First-principles data

formula & system & theory & remark & log10 of the reaction probability per collision (250 °C) \\
\hline
bare Mo(110) surface & reaction Mo(C6H6)2 → C12H11Mo* + H* (by C-H scission) at a full inhibitor layer of aniline (bound by aniline → C6H6N* + ½ H2; 2.6 per nm²), less one molecule per cell,, surface cell area 1.54 nm², p = 10 Pa & transition-state theory on optB88-vdW//r²SCAN+rVV10 & not checked against measurements; a structure isn't fully relaxed; with estimated vibrations & 0.0 \\
TiN(111) covered by a complete O layer continuing the N sublattice, with H on one third of the O atoms & reaction O-H* + AlMe2(OiPr) → O-AlMe(OiPr)* + CH4 (AlMe2(OiPr) = isopropoxodimethylaluminium), surface cell area 0.93 nm², p = 10 Pa & transition-state theory on rev-vdW-DF2//r²SCAN+rVV10 & this method missed its lab check on sticking probabilities & 0.0 \\